Simulation summary

| crystal | case | method | remark | log10 of the rate constant in cm³ molecule⁻¹ s⁻¹ (100 °C, high-pressure limit) | log10 of the rate constant in cm³ molecule⁻¹ s⁻¹ (200 °C, high-pressure limit) | log10 of the rate constant in cm³ molecule⁻¹ s⁻¹ (300 °C, high-pressure limit) | log10 of the rate constant in cm³ molecule⁻¹ s⁻¹ (400 °C, high-pressure limit) |
|---|---|---|---|---|---|---|---|
| the gas-phase protolysis Ni(Me-amd)2 + N2H4 → Ni(Me-amd)(NH2NH) + HMe-amd | HMe-amd: N,N'-dimethylacetamidine, Me-amd: N,N'-dimethylacetamidinate | transition-state theory with Eckart tunneling on ωB97M-V//ωB97X-D3(BJ) | this method missed its lab check on rates; overstated, as the saddle lies below the reactants | -13.4 | -12.4 | -12.6 | -12.8 |
| the gas-phase protolysis MoO2(acac)2 + HI → MoO2(acac)I + Hacac | Hacac: acetylacetone (enol), acac: acetylacetonate | transition-state theory with Eckart tunneling on PW6B95-D3(BJ)//ωB97X-D3(BJ) | the same calculation in ωB97M-V missed its lab check on rates | -21.4 | -19.9 | -18.9 | -18.2 |
| the gas-phase ligand exchange Pt(MeCp)(CH3)3 + SiCl4 → Pt(MeCp)(CH3)2Cl + SiCl3CH3 | - | transition-state theory with Eckart tunneling on PW6B95-D3(BJ)//ωB97X-D3(BJ) | not checked against measurements; part of the path wasn't followed, so the barrier may be higher | -38.4 | -33.6 | -30.4 | -28.1 |
| the gas-phase silylation Cu(dmap)2 + SiHCl3 → Cu(SiCl3)(dmap) + Hdmap | Hdmap: 1-dimethylamino-2-propanol, dmap: 1-dimethylamino-2-propoxide | transition-state theory with Eckart tunneling on PW6B95-D3(BJ)//ωB97X-D3(BJ) | not checked against measurements | -18.3 | -17.9 | -17.6 | -17.4 |
| homogeneous gas-phase protolytic reaction between SiBr3NH2 and NH3 producing SiBr2(NH2)2 and HBr | - | transition-state theory with Eckart tunneling on PW6B95-D3(BJ)//ωB97X-D3(BJ) | the same calculation in ωB97M-V missed its lab check on rates | -17.3 | -16.7 | -16.3 | -15.9 |
| vapor-phase ligand metathesis of SnCl4 with SiH(CH3)3 giving SnHCl3 and SiCl(CH3)3 | - | transition-state theory with Eckart tunneling on r2SCAN-D4//ωB97X-D3(BJ) | not checked against measurements | -28.6 | -25.6 | -23.6 | -22.2 |
| gas-phase abstraction Ru(dmbd)(CO)3 + Br → Ru(CH3C(CH2)C(CH2)CH2)(CO)3 + HBr | dmbd: 2,3-dimethylbutadiene | transition-state theory with Eckart tunneling on ωB97M-V//ωB97X-D3(BJ) | not checked against measurements | -16.7 | -15.8 | -15.1 | -14.6 |
| the gas-phase oxidative addition IrH(CO)3 + CH3OH → IrH2(CH3O)(CO)3 | - | transition-state theory with Eckart tunneling on r2SCAN-D4//ωB97X-D3(BJ) | the same calculation in ωB97M-V missed its lab check on rates; may be far slower at low pressure | -29.2 | -26.2 | -24.2 | -22.7 |
| homogeneous gas-phase step Rh(Me-amd)(CO)2 + Cl ⟶ Rh(CH3NC(CH3)NCH2)(CO)2 + HCl, with Me-amd = N,N'-dimethylacetamidinate | Me-amd: N,N'-dimethylacetamidinate | transition-state theory with Eckart tunneling on r2SCAN-D4//ωB97X-D3(BJ) | not checked against measurements; in ωB97M-V at 300 °C it's limited by collisions, so only an upper bound; overstated, as the saddle lies below the reactants | -9.4 | -9.3 | -9.3 | -9.3 |
| gas-phase oxidative addition Ru(CH3)Cp(CO) + CH3OH → RuH(CH3O)(CH3)Cp(CO) | - | transition-state theory with Eckart tunneling on PW6B95-D3(BJ)//ωB97X-D3(BJ) | the same calculation in ωB97M-V missed its lab check on rates; may be far slower at low pressure | -21.0 | -19.9 | -19.0 | -18.4 |
| gas-phase abstraction Ir(acac)(CO)2 + O → Ir(CH3C(O)CHC(CH2)O)(CO)2 + OH | acac: acetylacetonate | transition-state theory with Eckart tunneling on PBE0-D3(BJ)//ωB97X-D3(BJ) | not checked against measurements | -12.5 | -12.4 | -12.3 | -12.2 |
| gas-phase silylation Mo((CH3)3CN)2Cl2 + Si2H6 → Mo((CH3)3CN)2(SiH3)Cl + SiH3Cl | - | transition-state theory with Eckart tunneling on r2SCAN-D4//ωB97X-D3(BJ) | not checked against measurements | -34.0 | -30.2 | -27.7 | -25.8 |